Cu2InGaTe4 (I-4) / r2SCAN meta-GGA / strain at the best match to Ge(001) that keeps its symmetry: 7.5 % / smallest cell that fits Ge(001) within 2%: 145 Å² / strain at the best simple match to Ge(001) that keeps its symmetry: 7.45 % / strain at the best simple match to Ge(001): 7.5 %